Computed values

## rutile NiF2 (P42/mnm), +2.4% biaxial strain in the (001) plane
PBE+U results
largest spin moment on one atom: 1.870 μB
energy relative to the unstrained cell: 5.620 meV/atom
mean in-plane stress, positive in tension: 3.638 GPa
measured: unstrained NiF2 (rutile, P42/mnm): ordered moment 2 μB (for Ni)

## Li2AgAlN2 (No. 31)
revPBE results
volume: 11 Å³ per atom